| crystal | system | method | remark | result |
|---|---|---|---|---|
| the gas-phase reaction HfCpCl3 → HfCl3 + Cp | - | a collision-limit estimate on ωB97M-V//PBE0-D3(BJ) with Lindemann falloff | not checked against measurements | decadic logarithm of the maximum rate coefficient in s⁻¹ at 300 °C in 100 Pa of N₂ -20.4 |
| F in-diffusion at Sc-terminated ScSi(010) | c shortest, b longest axis, 1.7 F nm⁻², surface minimum → subsurface minimum no more than 2.15 Å deep | rev-vdW-DF2 | not checked against measurements; the saddle leads to a state with a displaced host atom | overall barrier height excluding zero-point energy 3.57 eV; ZPE correction to E_a 0 eV; prefactor of the rate constant at 300 °C 2.3e+12 s⁻¹ |
| defect complex V_O + 2 H near the heterointerface of an amorphous ZrO₂ film on amorphous Al₂O₃ | 0.1 Å deep in a-Al₂O₃, measured from interface 1 | TASK | one site in one model; a metastable level in HSE06; a nearby site is lower; a lower state of another sort isn't counted; the same calculation in HSE06 missed its lab check | (+2/+1) charge transition level above the a-ZrO₂ VBM 3.53 eV |
| zinc-blende Si₀.₅Ge₀.₅ | Ag dopant on a Si site, an ordered alloy, charge -2, spin 1/2, about C1 symmetry, nucleus: Si with 4 Ge at 2.39 to 2.41 Å, 2.39 Å from the atom with the most spin | PBEsol on HSE06 geometries | - | spin-up minus spin-down electron count in the atom's Voronoi cell 0.034 electrons |